DFT results

| formula | space group | case | functional | solution energy of Cr on the Co site [eV] | ΔH_sol(Cr on Co site) at saturation [eV] | relaxation volume of Cr on the Co site [Å3] |
|---|---|---|---|---|---|---|
| Co2N (dicobalt nitride) | Pnnm, #58 | dilute Cr solute | r2SCAN meta-GGA | -0.76 | 0.96 | 2.3 |